Compound & Space group & Case & Functional & Result \\
\hline
Al₉Pd₂Ba & No. 191 & Pt(Pd) defect, 1-in-4 replacement & HSE06 & DOS within ~0.4 eV of E_F 0.305 states/eV per atom \\
Al₃MoTi₄ & No. 8 & Pb(Al) defect (next to 4 Al, 2 Mo and 6 Ti), 1-in-15 replacement & HSE06 & DOS within ~0.4 eV of E_F 0.533 states/eV per atom \\
Si₅C & No. 36 & neutral Va(C) defect, 60-atom host supercell & BEEF-vdW & DOS within ~0.4 eV of E_F 0.077 states/eV per atom \\
MoCs₂Br₆ & No. 225 & S(Br) defect, 1-in-24 replacement & HSE06 & DOS within ~0.4 eV of E_F 0.007 states/eV per atom; net magnetic moment of the simulation cell (spin only) 7 Bohr magnetons; largest local magnetic moment (spin contribution) 1.647 Bohr magnetons \\